According to r2SCAN, tetragonal KGaSe2 (I-4m2) has an electronic permittivity by r2SCAN of 5.23.
At the r2SCAN+U level, monoclinic Zn2Fe7O12 (Cm) shows a density of 5.24 g/cm³ and an energy above competing phases of 3 meV/atom.
At the r2SCAN level, the (010) orthorhombic Cs2NiAs2 surface (Pmma) (spin-unpolarized) (remark: perhaps lowered by a distortion) shows a surface energy of 0.16 J/m².
According to r2SCAN, orthorhombic WRu3 (Pmm2) has a net magnetic moment of 0.00 μB per atom.
At the r2SCAN+rVV10 level, triclinic BiSnGeO5 (P1) shows a density of 7.96 g/cm³, an energy above competing phases of 66 meV/atom and a cohesive energy of 4.72 eV/atom.
At the LDA level, hexagonal ZrNb3Mn4Si4 (P-62m) shows a shear modulus of 117 GPa and a Young's modulus of 299 GPa.
At the r2SCAN+rVV10 level, monoclinic YBi2SbTe6 (C2/m) shows a density of 6.57 g/cm³, an energy above competing phases of 41 meV/atom and a cohesive energy of 3.27 eV/atom.
According to HSE06, cubic KBaAs (F-43m) has a calculated least direct gap of 1.96 eV.